When P on N's site next to a vacancy of N in wurtzite GaN (P63mc) (charge +1, atom: N with 4 Ga at 1.91 to 1.99 Å, 3.2 Å from the defect) is calculated with HSE06 ΔSCF on r2SCAN geometries (remark: such values missed their lab check), the N 1s core-electron binding energy shift (ΔCEBE) relative to the pristine lattice is 0.61 eV. We ran RPBE ΔSCF on r2SCAN+rVV10 geometries on an N atom (bonded to 2 H and N, and to Mo of the surface; one of 2 alike) of intact adsorbed N2H4 on Mo(110)-(2×1) with 0.5 ML of O in threefold hollow sites (coverage 0.89 per nm²) (remark: not checked against measurements) and found that its N 1s CLS (reference: N bonded to 2 H and N in N2H4 gas, adsorbate-free surface WF added) is 0.13 eV.